Calculated properties

When the reaction C5H7O2* + H2O → Hacac + OH* at a full inhibitor layer of acetylacetone (enol) (bound by Hacac → C5H7O2* + ½ H2; 2.4 per nm²) on bare Pt(111) (1.67 nm² cell, gas at 10 Pa) is calculated with transition-state theory on r²SCAN+rVV10 (remark: this method missed its lab check on layers' densities and losses; other bonds change too), the EA (Arrhenius) for volatile product desorption at 250 °C is 0.98 eV, the log10 of the prefactor of desorption of the gaseous product in s⁻¹ at 250 °C is 18.3 and the common logarithm of k_des in s⁻¹ for the volatile product at 250 °C is 8.9. When the reaction Ru(EtCp)* + H2 → RuH* + EtCpH on AlN(0001), with NH2 on three in four of the top Al atoms and NH3 on the rest, carrying the product of N-H* + Ru(EtCp)(dmpd) → N-Ru(EtCp)* + Hdmpd (1.00 nm² cell, gas at 10 Pa) is calculated with transition-state theory on r²SCAN+rVV10 (remark: not checked against measurements; a structure isn't fully relaxed; the polar slab has an unscreened field; the precursor's own reaction is doubtful), the EA (Arrhenius) for volatile product desorption at 250 °C is 2.20 eV, the log10 of the prefactor of desorption of the gaseous product in s⁻¹ at 250 °C is 18.5 and the common logarithm of k_des in s⁻¹ for the volatile product at 250 °C is -2.7. When the reaction [C2H5O]* + MoCl5 → Cl* + [C2H5O]MoCl4 at a full inhibitor layer of ethanol (bound by EtOH + OH* → C2H5O* + H2O; 4.5 per nm²) on hydroxylated monoclinic ZrO2(-111) facet bearing 4.5 bridging OH groups per square nanometer (1.33 nm² cell, gas at 10 Pa) is calculated with transition-state theory on optB88-vdW//r²SCAN+rVV10 (remark: not checked against measurements; in the adsorbed product the ligand only bridges to the surface; with estimated vibrations), the EA (Arrhenius) for volatile product desorption at 400 °C is 1.43 eV and the common logarithm of k_des in s⁻¹ for the volatile product at 400 °C is 8.6. When the reaction [C6H6N]* + Hf(NO3)4 → NO3* + [C6H6N]Hf(NO3)3 at a full inhibitor layer of aniline (bound by aniline + OH* → C6H6N* + H2O; 4.2 per nm²) on amorphous HfO2 with 6.7 OH per 100 Å² of surface (1.19 nm² cell, gas at 10 Pa) is calculated with transition-state theory on rev-vdW-DF2//r²SCAN+rVV10 (remark: not checked against measurements; one patch of a glass that a learned potential made; with estimated vibrations), the EA (Arrhenius) for volatile product desorption at 250 °C is 1.38 eV and the common logarithm of k_des in s⁻¹ for the volatile product at 250 °C is 8.0.